First-principles data

We ran r²SCAN on trigonal ZrCo3Ga2 (P-3m1) and found that its formation energy from the elements is -0.3 eV atom⁻¹. We ran HSE06 on tetragonal TlLaCr2O8 (P4/nnc) and found that its calculated lowest direct bandgap is 3.75 eV, its calculated band gap in the presence of spin-orbit coupling is 3.75 eV and its calculated direct band gap with SOC is 3.75 eV.